DFT results

We ran PBEsol on CoCu$_{5}$ (P4/mmm) (on the lattice of CoPt5) and found that its net moment is 0.31 μB per atom.